DFT results

With DD-r²SCANH, we obtain for MgCN2 (R-3m) (+1% strain applied along the [0001] axis) a calculated smallest direct gap of 7.288 eV. With RS-DDH, we obtain for Ag2PbBr4 (C2/m) a calculated smallest direct gap of 4.213 eV. As measured, Cu3N (Pm-3m) has a smallest direct gap of 1.77 eV (direct Tauc gap, N-rich film sputtered in N2+Ar at 3.5 Pa, surface oxidised, transmission). With GGA-PBEsol, we obtain for cubic Cu3N (+1.5% strain applied along the [111] axis) (remark: doubtful: the gap is so narrow that the bands may be crossed or inverted) a calculated smallest direct gap of 0.505 eV. Calculations on BaZnAsF (P4/nmm) with HSE06@PBE yield a calculated smallest direct gap of 0.965 eV. Calculations on CdZnO2 (P-4m2) with PBEsol0+SOC yield a calculated smallest direct gap of 2.019 eV. With GW (G0W0@r²SCAN), we obtain for Ga2AlBP4 (P-42m) a calculated smallest direct gap of 1.994 eV. Calculations on SiSn (P63mc) with LDA (VWN) yield a calculated smallest direct gap of 0.257 eV. With PBE0, we obtain for LiCaCoH6 (F-43m) a calculated smallest direct gap of 5.266 eV. With TASK, we obtain for K2PtS2 (Immm) (+1% (010) biaxial strain) a calculated smallest direct gap of 2.406 eV. Calculations on BeAg2SiS4 (I-4) (in the unit cell of BeAg2GeS4) with DD-r²SCANH yield a calculated smallest direct gap of 3.888 eV. When BaTiS3 (hexagonal, P63cm) is measured, the band gap is 0.3 eV (approximate value). Calculations on BaTiS3 (P4mm) with HSE yield a calculated smallest direct gap of 1.249 eV. Calculations on Al5As3Sb2 (Imm2) (in the unit cell of Ga5As3Sb2) with HSE yield a calculated smallest direct gap of 1.364 eV.